DFT results

* splitting of Al(C2H5)2* into Al(C2H5)* + C2H5* on the mixed aluminum/scandium-terminated Al3Sc(111) surface: rev-vdW-DF2 aluminum-carbon distance in the activated complex (bond being broken) 2.52 Å, ν_imag of the transition state (magnitude, slab frozen) 112 cm^-1, ΔE_ZPE‡ for the forward reaction -0.03 eV